Calculated properties

Task: estimate the r2SCAN result for Sc diffusion via vacancies in titanium trialuminide [I4/mmm, #139] (on Al's site, paired with a vacancy of Al) (remark: not checked against measurements; an upper bound; activation energies built on it missed their lab check).
Answer: migration barrier (within the (001) plane) 1.95 eV, upper bound on the migration barrier (in all three dimensions) 2.53 eV and top of the highest hop in which the guest moves (above the lowest guest-vacancy pair) 0.95 eV

Q: What does r2SCAN give for an O vacancy holding two H in amorphous Ga-Zn oxide (Ga:Zn = 1:5) (mean over sites) (remark: a learned potential made the glass; not checked against measurements; the RPA puts such levels lower in energy)?
A: The transition level below conduction band (+2/0) is -0.21 eV and the transition level below conduction band (+2/0, after any downhill hop at each charge) is -0.19 eV.

Q: What does HSE06-D3//r²SCAN+rVV10 give for hexafluorobutadiene adsorbed on fluorinated rutile TiO2(110), with 5.2 terminal F and 5.2 bridging F per nm² (coverage 0.87 per nm², intact) (remark: not checked against measurements; the program warned about an electronic state; the gap nearly closes, so it's sensitive to the cell and method; depends on the slab's thickness; the surface is metastable, as it has a lower form)?
A: The adsorption energy (negative if bound) is -0.28 eV.

Task: estimate the r2SCAN result for an O atom (bonded to 2 In and 1 Ga; 3.20 Å from the defect) at interstitial H (charge -1; as a hydroxyl; nearest metals In at 2.6 Å, In at 2.6 Å, In at 2.8 Å, In at 2.9 Å and In at 3.3 Å) in amorphous In-Ga oxide (In:Ga = 2:1) (remark: not checked against measurements; a learned potential made the glass; metals trap two of the electrons, and in HSE06 such forms are almost never as stable as charge +1; without the cell's charged background, about 0.2 eV higher per unit of positive charge; with the core hole its sign may differ).
Answer: initial-state O 1s binding-energy shift (relative to its element's mean in the defect-free film) -0.12 eV and initial-state O 1s binding-energy shift (relative to the same atom without the defect) 0.33 eV

Task: estimate the harmonic transition-state theory on r²SCAN+rVV10//rev-vdW-DF2 result for the reaction PCH3* → CH3* + P* on Al/Cu-terminated η2-CuAl(001) (axes b < c < a) (remark: the same calculation in rev-vdW-DF2 missed its lab check on barriers).
Answer: log10 of the forward rate constant in s⁻¹ (200 °C) 1.3, log10 of the forward rate constant in s⁻¹ (300 °C) 3.4, log10 of the forward rate constant in s⁻¹ (400 °C) 4.8 and log10 of the backward rate constant in s⁻¹ (300 °C, per site at unit coverages) -2.9

Q: What does HSE06 ΔSCF on r²SCAN+rVV10 geometries give for a P atom (bonded to 3 H, and to Si of the surface) of intact adsorbed PH3 on pristine β-Si3N4(10-10) (coverage 0.76 per nm²) (remark: not checked against measurements)?
A: The core-level P 2p3/2 binding-energy shift (relative to P bonded to 3 H in gaseous PH3) is 2.01 eV.

Task: estimate the CCSD(T)//ωB97X-D3(BJ) result for the CrO2Cl + SiCl4 abstraction channel of the gas-phase CrO2Cl2 + SiCl3 reaction (remark: the same calculation in ωB97M-V missed its lab check on transition metals' reaction enthalpies; a large T1 diagnostic).
Answer: reaction enthalpy at 298 K -168.5 kJ/mol

Task: estimate the HSE06 result for a complex of F replacing O and F replacing O (FO–FO) in theta-aluminium oxide (in its lowest form at each charge) (remark: not checked against measurements).
Answer: relaxation volume (charge 0) 6.1 Å³, slope of the formation energy with tensile biaxial strain in the (001) plane (charge 0) -111 meV/% and slope of the formation energy with tensile strain under uniaxial stress along [100] (charge 0) -21 meV/%

Task: estimate the TASK result for In-site As near the HfO2/InAs(001) interface with indium-terminated InAs (3.5 Å into the InAs from interface 2, the lower cation-terminated (001) face of InAs against HfO2, at a site bonded to 4 As) (remark: one site in one model; the same calculation in HSE06 missed its lab check).
Answer: effective correlation energy U (charge +1) 0.25 eV

Q: What does RPBE//rev-vdW-DF2 give for CHCH(CH)O* dissociation into CHCHO* and CH* on Ir(100) (remark: not checked against measurements)?
A: The reaction energy (each species adsorbed separately) is -1.16 eV.

Task: estimate the rev-vdW-DF2 result for the reaction HCl* → Cl* + H* on Ni-terminated δ-Ni2Si(100) (axes b < a < c) precovered with 5.7 Cl per nm² (1.05 nm² cell) (remark: this method missed its lab check on clean surfaces' barriers; the clean surface's value is doubtful).
Answer: energy of the transition state less that on the clean surface, both relative to the gas 0.04 eV

Task: estimate the r²SCAN+rVV10 result for the band of the Si-O stretch of O bonded to Hf and Si (mixed with the Hf-O stretch of O bonded to Hf and Si; one mode per cell) at the reacting site after the step O-SiMe3* + HfCl4 → O-HfCl3* + SiMe3Cl (earlier: SiMe3(NMe2) binds at O-H and loses NMe2 as HNMe2) on α-cristobalite SiO2(101) with 4.9 single silanols per nm² (1.6 nm² cell) (remark: not checked against measurements; the product may have lower forms).
Answer: infrared intensity (per cell, field normal to the surface) 380 km/mol

Q: What does HSE06 give for a Si atom (bonded to 1 H at 1.49 Å and 3 Si at 2.37 to 2.53 Å; bonded to the added H; 3.7 Å into the Si from the interface) at a Si vacancy with added 2 H (charge +2; 2.9 Å into the Si from the interface) in a stack of Si(001) with an overlayer of SiO2 (model 3) (remark: one small model of the interface; atoms move off their sites)?
A: The intrinsic-atomic-orbital (IAO) charge of Si (ground state) is 0.18 e.

Q: What does r2SCAN give for Se-substituted In2O3 (Ia-3, 6.25% of the In sublattice, dopant concentration 1.9×10²¹ cm⁻³) (periodic array of neutral dopants, site beside 6 O, at the undoped r2SCAN lattice, site symmetry 1) (remark: not checked against measurements; another form is close in energy, and other methods may prefer it)?
A: The change from spin-orbit coupling in the Fermi level's depth in the band (undoped host with as many electrons in rigid bands) is -0.002 eV.

Task: estimate the RPBE//rev-vdW-DF2 result for the elementary step RuOF4* → RuOF3* + F* on CH3-covered Ru(0001) with 5.9 preadsorbed CH3 per nm² (1.02 nm² cell) (remark: the saddle has no imaginary mode on a rigid slab; any barrier to entering the layer is left out).
Answer: energy of the transition state relative to the gas-phase reactant -1.91 eV

Q: What does PBEsol give for the band of the Hf-O stretch of O bonded to Hf and Zr (one mode per cell) at the reacting site before the step O-HfCl3* + H2O → O-HfCl2(OH)* + HCl (earlier: HfCl4 binds at O-H and loses Cl as HCl) on hydroxylated m-ZrO2(-111) with 4.5 bridging OH/nm² (1.3 nm² cell) (remark: not checked against measurements)?
A: The infrared intensity (per cell, field normal to the surface) is 58 km/mol.